ωB97X-D3(BJ) predicts that gaseous Ru(allyl)I(CO)3 (name: (allyl)tricarbonyliodoruthenium) has a largest C–Ru–I bond angle of 174 degrees, a smallest C-Ru-allyl angle of 94 degrees, a largest C-Ru-allyl angle of 130 degrees and a I-Ru-allyl angle of 93 degrees.